DFT results

YVB4 (space group Pmmm) | PET-OMAD-S (machine-learned potential) | bulk modulus 193 GPa
BiVO4 (space group P-4m2) | WC | formation energy from the elements -1.63 eV per atom
SrPbTi2O6 (space group P4/mmm) | r²SCAN | unit-cell parameter a 3.925 Å | unit-cell edge length c 7.858 Å | density 6.673 g/cm³ | average distance from each atom to its closest neighbor 2.121 Å | distance from lead to the closest atom in its first coordination shell 2.776 Å | maximum first-shell bond length around lead 2.803 Å
LiSr2Mn3O6 (space group Fmmm) | PBE+U | unit-cell parameter a 8.219 Å | cell parameter along the b axis 11.18 Å | unit-cell edge length c 14.05 Å
Cs2CO3 (space group P6_3/mcm) | PBE (remark: doubtful: it includes the strain energy of another functional's geometry) | formation energy from the elements -1.74 eV per atom; vs lab value: Cs2CO3 (P21/c): formation enthalpy = -1139.7 kJ/mol, or -1.9687 eV/atom (298 K)
Mg2GeSiO6 (space group R3), +2% biaxial strain in the (0001) plane | HSE06@PBE | theoretical electronic band gap 5.95 eV
SrSnTe3 (space group P63/mmc) | PBE+D3(BJ) (remark: without LO-TO splitting) | highest optical phonon frequency at Γ 176 cm^-1
AlB3N4 (space group P-6m2) | PBE+D3(BJ) (remark: doubtful) | unit-cell edge length c 13.56 Å